According to r2SCAN meta-GGA, RhCu2Al [F-43m] (remark: without LO-TO splitting) has a highest optical phonon frequency at Γ of 305 1/cm.
At the DFT (PBEsol) level, hexagonal Ba-La compound BaLa [P-6m2] (remark: without LO-TO splitting) shows a highest optical phonon frequency at Γ of 81 1/cm.
According to r2SCAN+rVV10, monoclinic tin molybdenum sulfide (SnMoS4) [Cm] (keeping the SnMoSe4 lattice) (remark: without LO-TO splitting) has a highest optical phonon frequency at Γ of 367 1/cm.
According to SevenNet-0 (machine-learned potential), orthorhombic scandium iron oxide (ScFeO3) [Amm2] (remark: not the ground state; without LO-TO splitting) has a highest optical phonon frequency at Γ of 635 1/cm.
At the DFT (PBEsol) level, cubic Pt-Cd compound Pt3Cd [Pm-3m] (remark: without LO-TO splitting) shows a highest optical phonon frequency at Γ of 193 1/cm.
According to r2SCAN meta-GGA, monoclinic magnesium zinc oxide (Mg2ZnO3) [Cc] (+2.4% (001) biaxial strain, out-of-plane dimension fixed) (remark: without LO-TO splitting) has a highest optical phonon frequency at Γ of 527 1/cm.
At the DFT (PBEsol) level, monoclinic strontium calcium platinum silicide (Sr2CaPt3Si6) [C2/m] (remark: without LO-TO splitting) shows a highest optical phonon frequency at Γ of 366 1/cm.
According to PET-MAD-S 1.6+D3(BJ) (machine-learned potential), trigonal beryllium zinc telluride (BeZn2Te3) [P3m1] (P = 0.5 GPa) (remark: without LO-TO splitting) has a highest optical phonon frequency at Γ of 467 1/cm.
At the rVV10 level, trigonal ZrPt2S5Se [P3m1] (remark: without LO-TO splitting) shows a highest optical phonon frequency at Γ of 328 1/cm.
According to r2SCAN meta-GGA, D03 Fe3Ga (+6.75% shear deformation between [001] and [110]) (remark: without LO-TO splitting) has a highest optical phonon frequency at Γ of 325 1/cm.
At the r2SCAN meta-GGA level, tetragonal Bi2O2ClI [P4mm] (remark: without LO-TO splitting) shows a highest optical phonon frequency at Γ of 471 1/cm.
According to DFT (PBEsol), HfScCu [P4/nmm] (remark: without LO-TO splitting) has a highest optical phonon frequency at Γ of 201 1/cm.